First-principles data

a Ge vacancy near the interface of GeO2 on Ge(001), 0.1 Å into the amorphous GeO2 from interface 2, at a site bonded to 1 Ge + 3 O
functional: HSE06
remark: one site in one model; one charge is only metastable; the defect moves or rebonds away from this site; includes a wider rearrangement of the stack; this method missed its lab check
trap energy E_T − E_V for the 0/-1 transition, referenced to the Ge valence band: 2.14 eV
E_CBM(Ge) − ε(0/-1): -1.48 eV
defect level (0/-1) above E_V of a-GeO₂: 5.32 eV
E_c − E(0/-1), amorphous GeO₂: -0.13 eV
trap energy E_T − E_V for the 0/-2 transition, referenced to the Ge valence band: 1.28 eV
E_CBM(Ge) − ε(0/-2): -0.62 eV